Calculated properties

H3PO4-induced Ta–N bond rupture in the oxidized tantalum nitride surface model TaO(OH)2-NHTaO(OH)2 under aqueous conditions, 1 M etchant, 3 extra explicit solvent waters, competing path to the lowest found, bond from metal to incoming group forms first; PBE0-D3(BJ)/SMD//B3LYP-D4 (remark: this method missed its lab check; the metal has fewer neighbors than in many solids, so may react far more easily than its film; the metal may hold too few waters; ωB97M-V's barriers on metals are below measured ones; forms with a further bridge, which can be much lower, were left out); Gibbs free energy barrier at 25 °C (largest rise from the reactants or any preceding minimum): 57.1 kJ/mol
the aqueous oxidation of the Si-Si bond of SiF3-Si(GeH3)3 (a cluster model of SiGe) by HO2⁻, 3 further explicit waters, etchant at 1 mol/L, an alternative to the lowest path found, multistep oxidation; r2SCAN-D4/SMD//B3LYP-D4 (remark: this method missed its lab check; rough, as a constrained structure stands in for a saddle); Gibbs free energy barrier at 25 °C (largest rise from the reactants or any preceding minimum): 45.6 kJ/mol
cleavage of the Si–N bond by H3PO4 in water for the SiF3-NHSi(CH3)3 cluster model of SiCN, 3 extra explicit H2O, [etchant] = 1 M, associative alternative to the lowest pathway found; r2SCAN-D4/SMD//B3LYP-D4 (remark: this method missed its lab check; rough, as a constrained structure stands in for a saddle; ωB97M-V's Si-N barriers are far below those from measured etch rates); Gibbs free energy barrier at 25 °C (largest rise from the reactants or any preceding minimum): 62.1 kJ/mol
aqueous cleavage of the Ge-Si bond of Ge(OH)-Si at a corner of a ten-atom cage cut from silicon and capped with H, as on a (111) face, with Si elsewhere (a cluster model of SiGe) by F⁻, 1 M etchant, +3 explicit H2O, direct reaction, no adduct formed; r2SCAN-D4/SMD//B3LYP-D4 (remark: this method missed its lab check; ωB97M-V's barriers for Ge and SiGe are far above those from measured etch rates); Gibbs free energy barrier at 25 °C (largest rise from the reactants or any preceding minimum): 130.1 kJ/mol; per-bond log10 TST rate (rate in s⁻¹) for 1 M etchant at T = 25 °C: -10.0
the aqueous cleavage of the Si-N bond of Si(OH)3-NHSiH3 (a cluster model of silicon nitride) by OH⁻, no further explicit waters, etchant at 1 mol/L, associative path; ωB97M-V/C-PCM//B3LYP-D4 (remark: this method missed its lab check; with so few waters the barrier may be far off; ωB97M-V's Si-N barriers are far below those from measured etch rates); Gibbs free energy barrier at 25 °C (largest rise from the reactants or any preceding minimum): 59.2 kJ/mol; per-bond log10 TST rate (rate in s⁻¹) for 1 M etchant at T = 25 °C: 2.4
cleavage of the Zr–O bond by HF in water for the Zr(OH)3-OZr(OH)3 cluster model of ZrO2, 1 M etchant, 6 extra explicit solvent waters, competing path to the lowest found, bond from metal to incoming group forms first; LC-ωPBE-D3(BJ)/SMD//B3LYP-D4 (remark: this method missed its lab check; the vibrations don't confirm a saddle; the metal has fewer neighbors than in many solids, so may react far more easily than its film; the metal may hold too few waters; ωB97M-V's barriers on metals are below measured ones; forms with a further bridge, which can be much lower, were left out); Gibbs free energy barrier at 25 °C (largest rise from the reactants or any preceding minimum): 46.3 kJ/mol
splitting of the Si–Si linkage in SiH2F-SiH3 (a molecular model of silicon) by the combined action of HF and H3O⁺ in water, 3 extra explicit H2O, [preassociated etchant] = 1 M, associative mechanism; PBE0-D3(BJ)/SMD//B3LYP-D4 (remark: this method missed its lab check); Gibbs free energy barrier at 25 °C (largest rise from the reactants or any preceding minimum): 119.7 kJ/mol; log10(k_Eyring/s⁻¹) per bond at 25 °C with 1 mol/L pre-associated etchant: -8.2
the aqueous cleavage of the Si-H bond of SiH2(NH2)-H (a cluster model of hydrogen-rich nitride or polysilazane) by water, 3 further explicit waters, in pure water, associative path; ωB97M-V/C-PCM//B3LYP-D4 (remark: this method missed its lab check; probably overstates the barrier, as another protonated group would leave first); Gibbs free energy barrier at 25 °C (largest rise from the reactants or any preceding minimum): 104.1 kJ/mol; log10 of the per-bond transition state theory rate in s⁻¹ at 25 °C in pure H2O: -5.4
attack of aqueous F⁻, accompanied by NH4⁺, that breaks the Si–Si bond of the Si cluster model SiH(OH)2-SiH3, explicit solvation by 3 extra waters, 1 molar etchant in preassociated form, associative channel, distinct from the lowest channel identified; ωB97M-V/SMD//B3LYP-D4 (remark: this method missed its lab check); Gibbs free energy barrier at 25 °C (largest rise from the reactants or any preceding minimum): 50.2 kJ/mol
Si-Si bond oxidation of Si(OH)3-Si(SiH3)2GeH3 (SiGe cluster model) by HO2⁻ in aqueous solution, 3 additional explicit water molecules, 1 M etchant, stepwise oxidation; ωB97M-V/C-PCM//B3LYP-D4 (remark: this method missed its lab check); Gibbs free energy barrier at 25 °C (largest rise from the reactants or any preceding minimum): 36.2 kJ/mol; per-bond log10 TST rate (rate in s⁻¹) for 1 M etchant at T = 25 °C: 6.5
aqueous Ge–N bond cleavage by H2O2 (O–O bond intact) in the GeF3-NHGe(OH)3 cluster model of an oxidized germanium nitride surface, 3 extra explicit H2O, [etchant] = 1 M, associative alternative to the lowest pathway found; ωB97M-V/SMD//B3LYP-D4 (remark: this method missed its lab check; rough, as a constrained structure stands in for a saddle); Gibbs free energy barrier at 25 °C (largest rise from the reactants or any preceding minimum): 52.9 kJ/mol
combined attack of HF and H3O⁺ on a Sc(OH)F(H2O)-OSc(OH)2(H2O) cluster representing Sc2O3 with Sc–O bond rupture in aqueous medium, 3 additional explicit water molecules, 1 M pre-associated etchant, alternative to the lowest pathway found, incoming group binds to the metal first; ωB97M-V/SMD//B3LYP-D4 (remark: this method missed its lab check; the metal has fewer neighbors than in many solids, so may react far more easily than its film; the metal may hold too few waters; ωB97M-V's barriers on metals are below measured ones; forms with a further bridge, which can be much lower, were left out); Gibbs free energy barrier at 25 °C (largest rise from the reactants or any preceding minimum): 54.4 kJ/mol
the aqueous cleavage of the Si-N bond of Si(NH2)2(OH)-NH2 (a cluster model of silicon nitride) by HO2⁻ (keeping its O-O bond), 3 further explicit waters, etchant at 1 mol/L, associative path; LC-ωPBE-D3(BJ)/SMD//B3LYP-D4 (remark: this method missed its lab check; ωB97M-V's Si-N barriers are far below those from measured etch rates); Gibbs free energy barrier at 25 °C (largest rise from the reactants or any preceding minimum): 40.6 kJ/mol; per-bond log10 TST rate (rate in s⁻¹) for 1 M etchant at T = 25 °C: 5.7
water-mediated scission of the Si-Si σ bond in SiH3-SiH3 in the aqueous phase (silicon cluster model), alternative direct route with no adduct rather than the lowest route found, in neat water with 4 additional explicit waters; PBE0-D3(BJ)/SMD//B3LYP-D4 (remark: this method missed its lab check); Gibbs free energy barrier at 25 °C (largest rise from the reactants or any preceding minimum): 129.1 kJ/mol
Si–N scission of a water-solvated silicon nitride cluster (SiF3-NHSiF3) by HF in combination with the H3O⁺ cation, 3 extra explicit H2O, [preassociated etchant] = 1 M, associative mechanism; LC-ωPBE-D3(BJ)/SMD//B3LYP-D4 (remark: this method missed its lab check; rough, as its top isn't a saddle; ωB97M-V's Si-N barriers are far below those from measured etch rates); Gibbs free energy barrier at 25 °C (largest rise from the reactants or any preceding minimum): 33.3 kJ/mol; log10(k_Eyring/s⁻¹) per bond at 25 °C with 1 mol/L pre-associated etchant: 7.0
neutral aqueous hydrolysis of GeH2(SiH3)–SiH3 (a cluster mimicking SiGe) at the Ge–Si bond, direct pathway with no adduct intermediate, in pure water, 6 extra water molecules treated explicitly; LC-ωPBE-D3(BJ)/SMD//B3LYP-D4 (remark: this method missed its lab check; rough, as its top isn't a saddle; ωB97M-V's barriers for Ge and SiGe are far above those from measured etch rates); Gibbs free energy barrier at 25 °C (largest rise from the reactants or any preceding minimum): 199.1 kJ/mol; log10 of the per-bond transition state theory rate in s⁻¹ at 25 °C in pure H2O: -22.1
Si–Si bond-breaking reaction between HF2⁻ and SiF3-Si(SiH3)2GeH3, a cluster model for SiGe, in water, plus 3 explicit H2O, etchant conc. 1 M, proceeding associatively; r2SCAN-D4/SMD//B3LYP-D4 (remark: this method missed its lab check); Gibbs free energy barrier at 25 °C (largest rise from the reactants or any preceding minimum): 26.7 kJ/mol; per-bond log10 TST rate (rate in s⁻¹) for 1 M etchant at T = 25 °C: 8.1
H2SO5-induced oxidation in water of the Si–Ge linkage in a Si(GeH3)2(OH)–GeH3 cluster representing SiGe, 3 additional explicit water molecules, 1 M preassociated etchant, stepwise oxidation; r2SCAN-D4/SMD//B3LYP-D4 (remark: this method missed its lab check; ωB97M-V's barriers for Ge and SiGe are far above those from measured etch rates); Gibbs free energy barrier at 25 °C (largest rise from the reactants or any preceding minimum): 78.5 kJ/mol; log10(k_Eyring/s⁻¹) per bond at 25 °C with 1 mol/L pre-associated etchant: -1.0
aqueous cleavage of the Si-O bond of Si(CH3)2-O in the ring Si(CH3)2O(SiH2O)3 (a cluster model of a low-k organosilicate) by HF with H3O⁺, direct mechanism with no adduct intermediate, 3 additional explicit waters, preformed etchant complex at 1 mol/L; ωB97M-V/C-PCM//B3LYP-D4 (remark: this method missed its lab check); Gibbs free energy barrier at 25 °C (largest rise from the reactants or any preceding minimum): 97.0 kJ/mol; log10(k_Eyring/s⁻¹) per bond at 25 °C with 1 mol/L pre-associated etchant: -4.2
neutral aqueous hydrolysis of Si(OSiH3)2(OH)–OH (a cluster mimicking SiO2) at the Si–O bond, associative reaction in pure water with 3 more waters included explicitly; ωB97M-V/C-PCM//B3LYP-D4 (remark: this method missed its lab check); Gibbs free energy barrier at 25 °C (largest rise from the reactants or any preceding minimum): 96.6 kJ/mol; log10 of the per-bond transition state theory rate in s⁻¹ at 25 °C in pure H2O: -4.1
reaction Si(OH)3-OH + F⁻ (Si–O cleavage, aq), 4 extra explicit H2O, [etchant] = 1 M, associative alternative to the lowest pathway found; r2SCAN-D4/SMD//B3LYP-D4 (remark: this method missed its lab check); Gibbs free energy barrier at 25 °C (largest rise from the reactants or any preceding minimum): 63.3 kJ/mol
the aqueous cleavage of the Ta-O bond of TaO(OH)2-OTaO(OH)2 (a cluster model of Ta2O5) by H3PO4, 1 further explicit water, etchant at 1 mol/L, an alternative to the lowest path found, a path on which the metal first binds the new group; ωB97M-V/C-PCM//B3LYP-D4 (remark: this method missed its lab check; the metal has fewer neighbors than in many solids, so may react far more easily than its film; the metal may hold too few waters; ωB97M-V's barriers on metals are below measured ones; forms with a further bridge, which can be much lower, were left out); Gibbs free energy barrier at 25 °C (largest rise from the reactants or any preceding minimum): 90.2 kJ/mol
hydrolytic cleavage in water of the silicon–bromine bond on a halogen-etched silicon surface modeled as a Si(SiH3)3–Br cluster, associative reaction in pure water with 6 more waters included explicitly; LC-ωPBE-D3(BJ)/SMD//B3LYP-D4 (remark: this method missed its lab check; rough, as its top isn't a saddle); Gibbs free energy barrier at 25 °C (largest rise from the reactants or any preceding minimum): 26.7 kJ/mol; log10 of the per-bond transition state theory rate in s⁻¹ at 25 °C in pure H2O: 8.1
reaction of the OH⁻ anion with SiH2(GeH3)–GeH3 (model compound for SiGe) that cleaves the Si–Ge linkage in water, 6 additional explicit water molecules, 1 M etchant, direct pathway without an adduct, not the lowest path found; r2SCAN-D4/SMD//B3LYP-D4 (remark: this method missed its lab check; ωB97M-V's barriers for Ge and SiGe are far above those from measured etch rates); Gibbs free energy barrier at 25 °C (largest rise from the reactants or any preceding minimum): 55.2 kJ/mol
cleavage of the Ti–O bond of Ti(OH)3–OSi(OH)3, a molecular model of titanium silicate, by H2O2 in aqueous solution with retention of the O–O linkage, microsolvated by 3 extra waters, 1 mol/L etchant, metal binds the entering ligand first; PBE0-D3(BJ)/SMD//B3LYP-D4 (remark: this method missed its lab check; the metal has fewer neighbors than in many solids, so may react far more easily than its film; the metal may hold too few waters; ωB97M-V's barriers on metals are below measured ones; forms with a further bridge, which can be much lower, were left out); Gibbs free energy barrier at 25 °C (largest rise from the reactants or any preceding minimum): 42.4 kJ/mol; per-bond log10 TST rate (rate in s⁻¹) for 1 M etchant at T = 25 °C: 5.4
aqueous reaction of HF2⁻ and NH4⁺ with Si(NHSiH3)F2-NHSiH3 (a model cluster for Si3N4) that breaks the Si–N bond, explicit solvation by 3 extra waters, 1 molar etchant in preassociated form, associative channel, distinct from the lowest channel identified; r2SCAN-D4/SMD//B3LYP-D4 (remark: this method missed its lab check; ωB97M-V's Si-N barriers are far below those from measured etch rates); Gibbs free energy barrier at 25 °C (largest rise from the reactants or any preceding minimum): 31.7 kJ/mol
HF2⁻-induced splitting of the Si–N bond of the water-solvated silicon nitride cluster Si(NH2)3-NH2, plus 4 explicit H2O, etchant conc. 1 M, proceeding associatively; r2SCAN-D4/SMD//B3LYP-D4 (remark: this method missed its lab check; ωB97M-V's Si-N barriers are far below those from measured etch rates); Gibbs free energy barrier at 25 °C (largest rise from the reactants or any preceding minimum): 26.2 kJ/mol; per-bond log10 TST rate (rate in s⁻¹) for 1 M etchant at T = 25 °C: 8.2
reaction of the HF2⁻ anion with Ga(OH)F(H2O)–NHGa(OH)2(H2O) (model compound for GaN) that cleaves the Ga–N linkage in water, microsolvated by 3 extra waters, 1 mol/L etchant, metal binds the entering ligand first; PBE0-D3(BJ)/SMD//B3LYP-D4 (remark: this method missed its lab check; the metal has fewer neighbors than in many solids, so may react far more easily than its film; the metal may hold too few waters; ωB97M-V's barriers on metals are below measured ones; forms with a further bridge, which can be much lower, were left out); Gibbs free energy barrier at 25 °C (largest rise from the reactants or any preceding minimum): 62.4 kJ/mol; per-bond log10 TST rate (rate in s⁻¹) for 1 M etchant at T = 25 °C: 1.9
aqueous cleavage of the Si-H bond of Si(OSiH3)2(SiH3)-H (a cluster model of silicon's native oxide) by F⁻ with NH4⁺, 3 extra explicit H2O, [preassociated etchant] = 1 M, associative mechanism; r2SCAN-D4/SMD//B3LYP-D4 (remark: this method missed its lab check); Gibbs free energy barrier at 25 °C (largest rise from the reactants or any preceding minimum): 48.1 kJ/mol; log10(k_Eyring/s⁻¹) per bond at 25 °C with 1 mol/L pre-associated etchant: 4.4
splitting of Zr(OH)3-OZr(OH)3 (ZrO2 model cluster) at the Zr–O bond by H2O2 (its O–O bond remaining unbroken) under aqueous conditions, microsolvated by 3 extra waters, 1 mol/L etchant, metal binds the entering ligand first; r2SCAN-D4/SMD//B3LYP-D4 (remark: this method missed its lab check; the metal has fewer neighbors than in many solids, so may react far more easily than its film; the metal may hold too few waters; ωB97M-V's barriers on metals are below measured ones; forms with a further bridge, which can be much lower, were left out); Gibbs free energy barrier at 25 °C (largest rise from the reactants or any preceding minimum): 48.7 kJ/mol; per-bond log10 TST rate (rate in s⁻¹) for 1 M etchant at T = 25 °C: 4.3
aqueous oxidation of the Si-Si bond of Si(OH)3-SiH2CH3 (a cluster model of carbon-doped silicon) by peracetic acid, 3 additional explicit water molecules, 1 M etchant, stepwise oxidation; ωB97M-V/SMD//B3LYP-D4 (remark: this method missed its lab check); Gibbs free energy barrier at 25 °C (largest rise from the reactants or any preceding minimum): 73.8 kJ/mol; per-bond log10 TST rate (rate in s⁻¹) for 1 M etchant at T = 25 °C: -0.1; log_10 of the per-bond second-order Eyring rate constant (M⁻¹ s⁻¹) at 25 °C in the dilute limit: -0.1
Si-Si bond-breaking attack of OH⁻(aq) on the Si(SiH3)F2-SiH3 cluster model of silicon, 4 extra explicit H2O, [etchant] = 1 M, associative alternative to the lowest pathway found; ωB97M-V/C-PCM//B3LYP-D4 (remark: this method missed its lab check); Gibbs free energy barrier at 25 °C (largest rise from the reactants or any preceding minimum): 41.6 kJ/mol